Calculated properties

Compound	Symmetry	Case	Theory	Co site moment, m(Co) [μ_B]
Ru	P63/mmc	solute Co on the (0001) surface, unreconstructed, with the A step (close-packed, with a square microfacet), on the vicinal (01-19) surface with terraces 10.5 Å wide on average, between A and B steps in turn, one Co per 8.1 Å of step, with Co in place of a step-edge Ru atom	LDA on rescaled PBEsol geometries	0.8